DFT results

With HSE12, we obtain for CdHgZn2TeSe3 (Pm) (remark: doubtful: it includes the strain energy of another functional's geometry) a mixing energy relative to CdHgZn2Te4 and CdHgZn2Se4 in the Pm structure of 22.89 meV atom⁻¹.